Calculated properties

ZrRhSn (No. 190), silver substituting for rhodium (Ag$_{Rh}$) (9-fold site), 1 in 12 by vdW-DF2 => electronic DOS in a window of about ±0.4 eV centered on the Fermi energy 0.477 states/eV per atom
TiMoSeTe$_{3}$ (No. 12) by DFT (LDA) (remark: doubtful: it includes the strain energy of another functional's geometry) => enthalpy of formation -0.50 eV atom⁻¹